Calculated properties

compound, symmetry, system, functional, remark, result
indium tin antimonide InSnSb, #156, "(11-20) facet, film thickness 6.4 Å", r²SCAN+SOC, -, vacuum work function 4.0 eV
Rb3OI, Pm-3m, "Te substituting for I, 1 in 7", MS0, doubtful: it includes the strain energy of another functional's geometry, substitution energy 0.8 eV